Computed values

We ran r²SCAN+rVV10 on a surface O atom (bonded to Ga, and to Si of the adsorbate; 0.6 Å below the adsorbate-free surface's top heavy atom) beside the adsorbed product of the step O-H* + Si(OEt)4 → O-Si(OEt)3* + EtOH on amorphous InGaZnO4 with 6.9 OH per nm² (coverage 0.86 per nm²) (remark: one small patch, and a learned potential made the glass; the surface is metastable, as it has a lower form; the product may have lower forms) and found that its O-Ga bond distance is 1.82 Å and its distance from surface O to the bonded Si atom of the adsorbate is 1.60 Å.